Simulation summary

amorphous indium gallium zinc oxide with an atomic ratio of In:Ga:Zn = 1:4:1, hydroxyl's O at interstitial H (charge +1) / LAK on r2SCAN geometries (remark: such values missed their lab check; a learned potential made the glass; some sites include a lasting rearrangement of the glass) / mean absolute nuclear quadrupole coupling constant C_Q of oxygen-17 across the 6 sites bonded to 1 indium and 1 gallium neighbours: 6.83 MHz / mean absolute nuclear quadrupole coupling constant C_Q of oxygen-17 across the 3 sites bonded to 1 indium and 2 gallium neighbours: 3.98 MHz / mean absolute value of C_Q(O-17) over the 4 sites bonded to 1 In, 1 Ga plus 1 Zn: 5.50 MHz
amorphous indium-zinc oxide (1:2 In:Zn), hydroxyl's O at interstitial H (charge -1; with two electrons trapped on metals) / HSE06 on r2SCAN geometries (remark: such values missed their lab check; a learned potential made the glass; most sites may ionize in a larger cell; most sites include a lasting rearrangement of the glass; most sites are probably less stable than at charge +1) / ¹⁷O NMR quadrupolar coupling magnitude abs(C_Q), averaged over 29 sites: 5.57 MHz / 29-site minimum of the magnitude of C_Q = eQV_zz/h for O-17: 2.90 MHz / maximum magnitude of the ¹⁷O quadrupolar coupling constant C_Q over 29 sites: 7.56 MHz / variability (1 SD) in the magnitude of the ¹⁷O QCC (C_Q) across 29 sites: 1.21 MHz / mean absolute nuclear quadrupole coupling constant C_Q of oxygen-17 across the 5 sites bonded to 2 indium and 1 zinc neighbours: 4.78 MHz / mean absolute nuclear quadrupole coupling constant C_Q of oxygen-17 across the 4 sites bonded to 1 indium and 1 zinc neighbours: 6.13 MHz
amorphous gallium-zinc oxide (2:1 Ga:Zn), O atom (of those within 4 Å) whose 1s level changes most at an O vacancy holding one H (charge +1) / HSE06 on r2SCAN geometries (remark: such values missed their lab check; a learned potential made the glass; some sites include a lasting rearrangement of the glass) / ¹⁷O NMR quadrupolar coupling magnitude abs(C_Q), averaged over 25 sites: 5.14 MHz / 25-site minimum of the magnitude of C_Q = eQV_zz/h for O-17: 2.53 MHz / maximum magnitude of the ¹⁷O quadrupolar coupling constant C_Q over 25 sites: 6.65 MHz / variability (1 SD) in the magnitude of the ¹⁷O QCC (C_Q) across 25 sites: 1.16 MHz / mean absolute nuclear quadrupole coupling constant C_Q of oxygen-17 across the 7 sites bonded to 2 gallium and 1 zinc neighbours: 5.60 MHz / mean absolute nuclear quadrupole coupling constant C_Q of oxygen-17 across the 3 sites bonded to 2 gallium and 2 zinc neighbours: 2.87 MHz
amorphous indium gallium zinc oxide with an atomic ratio of In:Ga:Zn = 1:3:2, hydroxyl's O at interstitial H (charge -1; with two electrons trapped on metals) / r2SCAN meta-GGA (remark: such values missed their lab check; a learned potential made the glass; some sites may ionize in a larger cell; some sites include a lasting rearrangement of the glass; most sites are probably less stable than at charge +1) / mean absolute nuclear quadrupole coupling constant C_Q of oxygen-17 across the 4 sites bonded to 1 indium and 1 zinc neighbours: 6.14 MHz
amorphous InGaZnO4 of low density (5.24 g/cm³), O atom (of those within 4 Å) whose 1s level changes most at an O vacancy holding one H (charge -1; with two electrons trapped on metals) / HSE06 on r2SCAN geometries (remark: such values missed their lab check; a learned potential made the glass; some sites may ionize in a larger cell; some sites include a lasting rearrangement of the glass; most sites are probably less stable than at charge +1) / mean absolute nuclear quadrupole coupling constant C_Q of oxygen-17 across the 4 sites bonded to 2 indium and 1 gallium neighbours: 5.33 MHz / mean absolute nuclear quadrupole coupling constant C_Q of oxygen-17 across the 4 sites bonded to 2 indium and 2 zinc neighbours: 2.62 MHz / mean absolute value of C_Q(O-17) over the 5 sites bonded to 1 In, 1 Ga plus 1 Zn: 5.02 MHz
amorphous Ga2O3, O atom (of those within 4 Å) whose 1s level changes most at an O vacancy holding one H (charge -1; with two electrons trapped on metals) / LAK on r2SCAN geometries (remark: such values missed their lab check; a learned potential made the glass; some sites aren't minima in HSE06; some sites include a lasting rearrangement of the glass) / ¹⁷O NMR quadrupolar coupling magnitude abs(C_Q), averaged over 27 sites: 4.80 MHz / 27-site minimum of the magnitude of C_Q = eQV_zz/h for O-17: 2.76 MHz / maximum magnitude of the ¹⁷O quadrupolar coupling constant C_Q over 27 sites: 7.04 MHz / variability (1 SD) in the magnitude of the ¹⁷O QCC (C_Q) across 27 sites: 0.93 MHz / ¹⁷O NQCC magnitude abs(C_Q), averaged over the 4 sites where it is bonded to 2 Ga: 4.77 MHz / ¹⁷O NQCC magnitude abs(C_Q), averaged over the 22 sites where it is bonded to 3 Ga: 4.90 MHz
amorphous In-Ga-Zn oxide (In:Ga:Zn = 2:1:1), O atom (of those within 4 Å) whose 1s level changes most at an O vacancy (charge 0) / HSE06 on r2SCAN geometries (remark: such values missed their lab check; a learned potential made the glass; some sites may ionize in a larger cell; some sites include a lasting rearrangement of the glass) / ¹⁷O NMR quadrupolar coupling magnitude abs(C_Q), averaged over 33 sites: 3.35 MHz / 33-site minimum of the magnitude of C_Q = eQV_zz/h for O-17: 1.81 MHz / maximum magnitude of the ¹⁷O quadrupolar coupling constant C_Q over 33 sites: 6.22 MHz / variability (1 SD) in the magnitude of the ¹⁷O QCC (C_Q) across 33 sites: 1.24 MHz / mean absolute value of C_Q(O-17) over the 6 sites bonded to 2 In, 1 Ga plus 1 Zn: 2.98 MHz
amorphous In-Ga oxide (In:Ga = 1:1), O atom (of those within 4 Å) whose 1s level changes most at an O vacancy (charge +2) / r2SCAN meta-GGA (remark: such values missed their lab check; a learned potential made the glass; some sites aren't minima in HSE06; some sites include a lasting rearrangement of the glass) / ¹⁷O NMR quadrupolar coupling magnitude abs(C_Q), averaged over 38 sites: 3.98 MHz / 38-site minimum of the magnitude of C_Q = eQV_zz/h for O-17: 1.54 MHz / maximum magnitude of the ¹⁷O quadrupolar coupling constant C_Q over 38 sites: 6.94 MHz / variability (1 SD) in the magnitude of the ¹⁷O QCC (C_Q) across 38 sites: 1.57 MHz / mean absolute nuclear quadrupole coupling constant C_Q of oxygen-17 across the 10 sites bonded to 2 indium and 1 gallium neighbours: 5.34 MHz / mean absolute nuclear quadrupole coupling constant C_Q of oxygen-17 across the 3 sites bonded to 2 indium and 2 gallium neighbours: 2.77 MHz